DFT results

Compound; Space group; Method; Atomic volume [Å³/atom]
rhombohedral CoAl; R-3m, #166; DFT (PBEsol); 12.0
monoclinic Sn4S2SeTe; Pm, #6; optB88-vdW; 30.1